Calculations on interstitial Li at the core of the pure-edge Lomer dislocation with As core atoms in cubic gallium arsenide (GaAs) (F$\bar{4}$3m, #216) (Burgers vector 1/2⟨110⟩, line along ⟨110⟩, glide plane (001), core structure: 5/7 ring, one defect per 16.0 Å of line) with HSE06 on r²SCAN geometries (remark: the same calculation in r2SCAN missed its lab check in Si; may be much too strong, as the cell's other dislocations add to the shear; only the best place tried, as it's hardly bound or is repelled; includes the potential of a charged line, which depends on the cell; the crystal between the cell's cores is strongly sheared) yield a binding energy to the dislocation (positive if they attract, charge +1) of -0.02 eV.